PBEsol run on HfZrVSe6 (space group R3) finished: spin polarization around the Fermi energy = 68.63 %, maximum spin magnetic moment on a single atom = 1.215 μ_B
PBEsol run on Au2Ho (001) surface (space group No. 139), 9.0 Å slab finished: spin polarization around the Fermi energy = -82.53 %, maximum spin magnetic moment on a single atom = 3.518 μ_B
r²SCAN+rVV10 run on CaGe2MnPd (100) surface (space group No. 119), 8.3 Å slab (remark: doubtful) finished: spin polarization around the Fermi energy = -10.54 %
HSE06 run on D022 Al3V, substitutional Mn impurity at the Al site (site 1 of 2), Mn doping level: 6.67% finished: spin polarization around the Fermi energy = -68.59 %, net spin magnetic moment per cell = 6.152 μ_B, maximum spin magnetic moment on a single atom = 4.052 μ_B
r2SCAN run on Hf2Au3Cu, (110) film, about 7 Å thick, with Hg for the outermost Au (remark: doubtful: the run may have ended in a false, metastable or unconverged electronic or spin state) finished: spin polarization around the Fermi energy = 26.50 %, maximum spin magnetic moment on a single atom = 0.439 μ_B
PBEsol run on Mg2TiAu3 (space group P4/mmm), (110) surface, 8.9 Å film (remark: doubtful) finished: spin polarization around the Fermi energy = 2.22 %
r2SCAN run on AlGa5Mn6 (010) surface (space group No. 65), 17.1 Å slab (remark: doubtful) finished: spin polarization around the Fermi energy = -27.59 %
HSE06 run on delafossite CoO2Pd (space group No. 166), substitutional Nb impurity at the Co site, Nb doping level: 25% finished: spin polarization around the Fermi energy = -12.49 %, net spin magnetic moment per cell = 2.006 μ_B, maximum spin magnetic moment on a single atom = 0.421 μ_B
LDA run on full-Heusler Co2GaMn, substitutional Re impurity at the Ga site, Re doping level: 12.5% (remark: doubtful: the average over energy may be far from the value at the Fermi level itself, and can even change the other way) finished: spin polarization around the Fermi energy = 45.49 %
r2SCAN run on rock-salt TmAs (space group Fm-3m), (110) surface, 6.1 Å film finished: spin polarization around the Fermi energy = -67.53 %, maximum spin magnetic moment on a single atom = 1.799 μ_B
r2SCAN run on In2NiPd9 (space group No. 123), substitutional Fe impurity at the Pd site (site 3 of 4), sublattice concentration 1/18 (remark: doubtful) finished: spin polarization around the Fermi energy = -36.11 %, net spin magnetic moment per cell = 7.508 μ_B
PBEsol run on Fe5Pt (11-20) surface (space group No. 166), 3.9 Å slab (remark: not the ground state; doubtful) finished: spin polarization around the Fermi energy = -52.34 %
r2SCAN run on MnAl12 (space group Im-3), Cr substituting for Al, 1 in 24 (remark: doubtful) finished: spin polarization around the Fermi energy = 0.23 %, maximum spin magnetic moment on a single atom = 3.333 μ_B
r²SCAN+D3(BJ) run on S4Te4VW3 (space group No. 156) finished: spin polarization around the Fermi energy = -26.76 %, maximum spin magnetic moment on a single atom = 1.007 μ_B
r2SCAN run on Ti2FeIr (space group Fm-3m), Ni substituting for Fe, 1 in 8 (remark: doubtful: the cells may be in different spin or electronic states, so their differences needn't come from the stated change) finished: spin polarization around the Fermi energy = 32.67 %, net spin magnetic moment per cell = 5.388 μ_B
AM05 run on FeCoAs4 (space group P2/m), Pb substituting for As (next to 1 As, 2 Co and 1 Fe), 1 in 16 finished: spin polarization around the Fermi energy = 3.04 %, net spin magnetic moment per cell = 0.496 μ_B, maximum spin magnetic moment on a single atom = 0.162 μ_B
BEEF-vdW run on AsBaMn2P (space group No. 107), substitutional Ge impurity at the As site, sublattice concentration 1/5 finished: spin polarization around the Fermi energy = -21.18 %, net spin magnetic moment per cell = 19.16 μ_B, maximum spin magnetic moment on a single atom = 2.125 μ_B
r2SCAN run on Mn3Si (space group No. 225), substitutional Cr impurity at the Si site, sublattice concentration 1/8 (remark: doubtful: two programs disagree under PBEsol) finished: spin polarization around the Fermi energy = -41.26 %, net spin magnetic moment per cell = 75.88 μ_B, maximum spin magnetic moment on a single atom = 3.530 μ_B
r2SCAN run on C2TiV (11-20) surface (space group No. 194), 7.4 Å slab finished: spin polarization around the Fermi energy = 56.46 %, maximum spin magnetic moment on a single atom = 0.990 μ_B
r2SCAN run on CoCu2Ni (space group No. 156), substitutional Ga impurity at the Ni site (next to 3 Co, 3 Cu and 6 Ni), Ga doping level: 25% (remark: doubtful) finished: spin polarization around the Fermi energy = -45.53 %, net spin magnetic moment per cell = 8.793 μ_B
r²SCAN+rVV10 run on BiCu2La3O8 (space group No. 99) finished: spin polarization around the Fermi energy = -0.89 %, maximum spin magnetic moment on a single atom = 0.035 μ_B
r2SCAN run on K2O6SnTi (space group No. 99), substitutional Pb impurity at the Sn site, sublattice concentration 1/4 finished: spin polarization around the Fermi energy = -68.86 %, maximum spin magnetic moment on a single atom = 0.517 μ_B
r2SCAN run on Co3Ga2Y (space group No. 191), neutral interstitial Ga, 36 atoms per supercell (remark: doubtful) finished: spin polarization around the Fermi energy = -39.26 %, net spin magnetic moment per cell = 24.82 μ_B, maximum spin magnetic moment on a single atom = 1.761 μ_B
PBEsol run on cubic perovskite FeO3Sr, substitutional Nb impurity at the Sr site, sublattice concentration 1/8 (remark: doubtful) finished: spin polarization around the Fermi energy = -40.69 %